Calculated properties

formula, symmetry, functional, result
Mn2FeAl, "Pmmm, #47", r2SCAN, modulus of elasticity in shear 63.4 GPa; Young's modulus 156 GPa; ν 0.23; ρ 6.02 g/cm³; incompressibility K 95.0 GPa; universal anisotropic index 3.4
SrCu4Sn12, "Im-3, #204", r2SCAN, Cu 3d orbital occupancy per atom 9.7; mean energy of the filled copper 3d states measured from the Fermi level -3.76 eV; Sn 5s orbital occupancy per atom 1.6; mean energy of the filled tin 5s states measured from the Fermi level -7.03 eV; Sn 5p orbital occupancy per atom 2.6; mean energy of the filled tin 5p states measured from the Fermi level -2.92 eV
Pb7V4O8F18, "P21/c, #14", HSE06, calculated direct band gap 3.73 eV; calculated Eg^SOC 3.68 eV; calculated Eg^dir (with SOC) 3.71 eV
Cu2ZrSi, Cmcm, r2SCAN, volume-specific absorption cross-section σ_abs/V of a small sphere in H₂O (400–700 nm) 14 μm²/μm³; volume-specific absorption cross-section σ_abs/V of a small sphere in H₂O (700–1350 nm) 4.2 μm²/μm³
Ba2UO5, "C2/c, #15", r²SCAN shifted to the HSE06 gap, absorption threshold for vertical transitions at α = 1 μm⁻¹ 4.39 eV; calculated optical absorption onset relative to Eg 0.30 eV; absorption threshold for vertical transitions at α = 10 μm⁻¹ 5.01 eV; direct-transition absorption coefficient α(589 nm) 0.00 per μm; limiting efficiency of a 0.5-micrometre-thick solar cell based on the direct absorption spectrum 0.0 %
C24H26Br2Si2, "P-1, #2", r²SCAN+rVV10, elastic modulus c45 0.7 GPa; elastic modulus c46 0.0 GPa; elastic modulus c56 -0.4 GPa
ScHfRh2, "P4/mmm, #123", r2SCAN, unscreened plasma energy of the conduction electrons 5.84 eV; minimum unscreened ħω_p over polarizations 5.64 eV; lowest volume plasmon energy Ep 12.14 eV; negative of the ratio of the real to the imaginary part of the permittivity at 633 nm 0.26; total solar absorptance of an opaque surface 44 %; light transmittance τv of a 10 nm layer 47 %
ScTiZn2, "Fm-3m, #225", r2SCAN, avg. Bader charge (Sc) 1.44 e; avg. Bader charge (Ti) 0.97 e; avg. Bader charge (Zn) -1.20 e